Computed values

Compound & Case & Functional & Remark & ⁶⁷Zn isotropic hyperfine interaction A$_{iso}$ [MHz] & ⁶⁷Zn dipolar hyperfine coupling T (A∥ = a$_{iso}$ + 2T) [MHz] \\
\hline
zinc oxide & S atom occupying an O lattice site (S$_\text{O}$), charge +1, spin 1/2, about C1 symmetry, nucleus: Zn with 3 O at 1.93 to 1.94 Å and 1 S at 2.28 Å, 2.28 Å from the atom with the most spin, the lower in isotropic coupling's size of 2 such & r²SCAN on HSE06 geometries & this charge is never the stable one; not fully relaxed; probably depends on the cell's size; sensitive to the k-mesh; the isotropic part lacks core polarization & -9.23 & 1.73 \\